Calculated properties

With harmonic transition-state theory on optB88-vdW//rev-vdW-DF2, we obtain for the reaction CH3C(CH2)C(CH3)CH3* → dmbd* + H* on Al/Ru-terminated RuAl(110) (dmbd: 2,3-dimethylbutadiene) (remark: the same calculation in rev-vdW-DF2 missed its lab check on barriers) a log10 k_f(200 °C) in s⁻¹ of 11.4, a log10 k_f(300 °C) in s⁻¹ of 11.6, a log10 k_f(400 °C) in s⁻¹ of 11.7 and a log10 of the reverse rate constant in s⁻¹ at 300 °C, per site at unit coverages of 7.0. Calculations on the reaction SiH3N(CH3)2* → N(CH3)2* + SiH3* on Ni-terminated δ-Ni2Si(100) (axes b < a < c) precovered with 22.9 Ni per nm² (1.05 nm² cell) with harmonic transition-state theory on optB88-vdW//rev-vdW-DF2 (remark: the same calculation in rev-vdW-DF2 missed its lab check on clean surfaces' barriers; a pose with a barely broken bond is lower; an adsorbed state may be short-lived; it may split as it lands; may be too fast, as any rise to the separated fragments isn't counted) yield a log10 k_f(200 °C) in s⁻¹ of 1.1, a log10 k_f(300 °C) in s⁻¹ of 3.1 and a log10 k_f(400 °C) in s⁻¹ of 4.5. Calculations on RuCl2(CO)3(a) → RuCl2(CO)2(a) + CO(a) on oxygen-precovered ruthenium (0001) at 7.9 O nm⁻² (1.02 nm² cell) with harmonic transition-state theory on rev-vdW-DF2 (remark: this method missed its lab check on clean surfaces' barriers; may be too fast, as any rise to the separated fragments isn't counted) yield a log10 k_f(200 °C) in s⁻¹ of 7.1, a log10 k_f(300 °C) in s⁻¹ of 8.0, a log10 k_f(400 °C) in s⁻¹ of 8.7 and a log10 of the reactive sticking probability at 300 °C, assuming no blocking by the layer of 0.0. Calculations on the reaction SiH2Cl2* → SiHCl2* + H* on Si-terminated NiSi2(111) precovered with 1.7 PF3 per nm² (1.15 nm² cell) with harmonic transition-state theory on RPBE//rev-vdW-DF2 (remark: an adsorbed state may be short-lived; the reactant is unbound in this method, so this means little) yield a log10 k_f(200 °C) in s⁻¹ of 6.6, a log10 k_f(300 °C) in s⁻¹ of 7.6 and a log10 k_f(400 °C) in s⁻¹ of 8.3. With harmonic transition-state theory on optB88-vdW//rev-vdW-DF2, we obtain for SiH2I2* dissociation to SiHI2* and H* on the Co/Si-terminated CoSi(100) surface with 13.7 preadsorbed Si atoms per nm² (1.17 nm² cell) (remark: the same calculation in rev-vdW-DF2 missed its lab check on clean surfaces' barriers) a log10 k_f(200 °C) in s⁻¹ of 8.9, a log10 k_f(300 °C) in s⁻¹ of 9.5, a log10 k_f(400 °C) in s⁻¹ of 10.0, a log10 of the reverse rate constant in s⁻¹ at 300 °C, per site at unit coverages of 0.6 and a log10 of the probability of reaction per surface impingement from the gas at 300 °C of -1.4. With harmonic transition-state theory on rev-vdW-DF2, we obtain for the reaction Ta(CH3)2(NH)Cl2* → Ta(CH3)(NH)Cl2* + CH3* on N-terminated ε-TaN(10-11) (remark: this method missed its lab check on barriers) a log10 k_f(200 °C) in s⁻¹ of 6.1, a log10 k_f(300 °C) in s⁻¹ of 7.4 and a log10 k_f(400 °C) in s⁻¹ of 8.3. With harmonic transition-state theory on rev-vdW-DF2, we obtain for the reaction Ti(N(CH3)2)2Cl2* → Ti(N(CH3)2)Cl2* + N(CH3)2* on Al-terminated Al3Ti(110) precovered with 17.1 H per nm² (1.4 nm² cell) (remark: this method missed its lab check on clean surfaces' barriers; the layer rearranges into a higher form than its reference, and a lower one may exist; the search may have missed a lower arrangement of the layer; may be too fast, as any rise to the separated fragments isn't counted) a log10 k_f(200 °C) in s⁻¹ of 7.5, a log10 k_f(300 °C) in s⁻¹ of 8.5, a log10 k_f(400 °C) in s⁻¹ of 9.2 and a log10 of the reactive sticking probability at 300 °C, assuming no blocking by the layer of -0.5. With harmonic transition-state theory on optB88-vdW//rev-vdW-DF2, we obtain for the ligand dissociation step Al(N(CH3)2)F_ads → AlF_ads + N(CH3)2_ads on the Al-terminated NiAl(100) slab (remark: the same calculation in rev-vdW-DF2 missed its lab check on barriers) a log10 k_f(200 °C) in s⁻¹ of 5.2, a log10 k_f(300 °C) in s⁻¹ of 6.7, a log10 k_f(400 °C) in s⁻¹ of 7.7 and a log10 of the reverse rate constant in s⁻¹ at 300 °C, per site at unit coverages of 5.2. With harmonic transition-state theory on r2SCAN+rVV10//rev-vdW-DF2, we obtain for the reaction Rh(cod)(Cp)* → Rh(cod)* + (Cp)* on Rh(111) precovered with 5.7 NH per nm² (1.57 nm² cell, cod: 1,5-cyclooctadiene) (remark: the same calculation in rev-vdW-DF2 missed its lab check on clean surfaces' barriers; the barrier may be too high, as the path starts above the reactants' lowest state; a lower path may have been missed; the slab's lower magnetic state isn't used; may be too fast, as any rise to the separated fragments isn't counted) a log10 k_f(200 °C) in s⁻¹ of -11.6, a log10 k_f(300 °C) in s⁻¹ of -7.3, a log10 k_f(400 °C) in s⁻¹ of -4.3 and a log10 of the reactive sticking probability at 300 °C, assuming no blocking by the layer of -14.5. Calculations on the reaction AlH2(CH3)* → AlH2* + CH3* on Al-terminated D0₂₃-ZrAl3(110) with harmonic transition-state theory on r2SCAN+rVV10//rev-vdW-DF2 (remark: the same calculation in rev-vdW-DF2 missed its lab check on barriers) yield a log10 k_f(200 °C) in s⁻¹ of 6.7, a log10 k_f(300 °C) in s⁻¹ of 7.7, a log10 k_f(400 °C) in s⁻¹ of 8.5, a log10 of the reverse rate constant in s⁻¹ at 300 °C, per site at unit coverages of 12.4 and a log10 of the probability of reaction per surface impingement from the gas at 300 °C of 0.0. Calculations on (CH3)3CNH2(ads) → CH3C(CH2)(CH3)NH2(ads) + H(ads) on Mo(110) at a CH2CHCHCH2 precoverage of 1.8 nm⁻² (1.12 nm² cell) with harmonic transition-state theory on RPBE//rev-vdW-DF2 (remark: the layer has a lower arrangement that the search missed; may be too fast, as any rise to the separated fragments isn't counted) yield a log10 k_f(200 °C) in s⁻¹ of 4.1, a log10 k_f(300 °C) in s⁻¹ of 5.5 and a log10 k_f(400 °C) in s⁻¹ of 6.5. Calculations on the reaction AlH3(N(CH3)3)* → AlH2(N(CH3)3)* + H* on Al-terminated γ-TiAl(110) precovered with 8.8 CH3 per nm² (1.37 nm² cell) with harmonic transition-state theory on r2SCAN+rVV10//rev-vdW-DF2 (remark: the same calculation in rev-vdW-DF2 missed its lab check on clean surfaces' barriers; the surface itself rearranges; the layer rearranges into a lower form than its reference; it may split as it lands; counts from the reactant's rearranged layer; the search may have missed a lower arrangement of the layer; may include a further rebuilding of the surface; the layer is metastable; the slab's lower magnetic state isn't used; may be too fast, as any rise to the separated fragments isn't counted) yield a log10 k_f(200 °C) in s⁻¹ of 4.5, a log10 k_f(300 °C) in s⁻¹ of 6.0 and a log10 k_f(400 °C) in s⁻¹ of 7.1. With harmonic transition-state theory on r2SCAN+rVV10//rev-vdW-DF2, we obtain for the reaction Hf(HCl)Cp2NCl* → HfCp2NCl* + HCl* on Hf/N-terminated HfN(100) (remark: the same calculation in rev-vdW-DF2 missed its lab check on barriers; a reactant or product has no intact minimum) a log10 k_f(200 °C) in s⁻¹ of 12.4, a log10 k_f(300 °C) in s⁻¹ of 12.4 and a log10 k_f(400 °C) in s⁻¹ of 12.4. Calculations on the elementary step Cu(acac)2* → Cu(acac)* + acac* on Al-terminated θ-CuAl2(001) with 5.5 C2H5 nm⁻² preadsorbed (1.83 nm² cell, acac: acetylacetonate) with harmonic transition-state theory on RPBE//rev-vdW-DF2 (remark: the surface itself rearranges; the layer rearranges into a higher form than its reference, and a lower one may exist; an adsorbed state may be short-lived; it may split as it lands; may be too fast, as any rise to the separated fragments isn't counted; the reactant is unbound in this method, so this means little) yield a log10 k_f(200 °C) in s⁻¹ of 13.0, a log10 k_f(300 °C) in s⁻¹ of 13.1 and a log10 k_f(400 °C) in s⁻¹ of 13.1. With harmonic transition-state theory on rev-vdW-DF2, we obtain for the reaction CCHCHCHC* → CHCHCHC* + C* on Mo/Si-terminated tetragonal MoSi2(110) (remark: this method missed its lab check on barriers) a log10 k_f(200 °C) in s⁻¹ of 1.4, a log10 k_f(300 °C) in s⁻¹ of 3.5, a log10 k_f(400 °C) in s⁻¹ of 5.0 and a log10 of the reverse rate constant in s⁻¹ at 300 °C, per site at unit coverages of 3.9. Calculations on Co(CO)3(NO)* → Co(CO)3* + NO* on the (110) face of CoAl, Al/Co-terminated, with 3.3 C2H5 nm⁻² preadsorbed (0.91 nm² cell) with harmonic transition-state theory on rev-vdW-DF2 (remark: this method missed its lab check on clean surfaces' barriers; the barrier may be too high, as the path starts above the reactants' lowest state; the program warned about an electronic state; may be too fast, as any rise to the separated fragments isn't counted) yield a log10 k_f(200 °C) in s⁻¹ of 4.9, a log10 k_f(300 °C) in s⁻¹ of 6.5, a log10 k_f(400 °C) in s⁻¹ of 7.5 and a log10 of the reactive sticking probability at 300 °C, assuming no blocking by the layer of 0.0.